Calculated properties

Calculations on Au(001) (Fm-3m) (film 6.2 angstroms in thickness) with DFT (PBE) yield a mean distance to the nearest neighbour of 2.916 Å, a distance between the film's outermost nuclei of 4.095 Å and a shortest distance between two atoms of 2.916 Å.
With rev-vdW-DF2, we obtain for a sheet of GeSb2Te4 (R3m) (1 layer) a mean distance to the nearest neighbour of 2.981 Å, a height between the outermost atoms of 11.11 Å and a lattice constant a of 4.242 Å.